beta-Si3N4 (P63/m), P on Si's site next to interstitial H, charge -2, atom: P with 2 N at 1.79 to 1.81 Å and 1 Si at 2.23 Å, part of the defect | PBEsol ΔSCF on r²SCAN geometries (remark: such values missed their lab check, which had only other elements) | core-level P 2p binding-energy shift (relative to P on Si's site at charge +1): -6.06 eV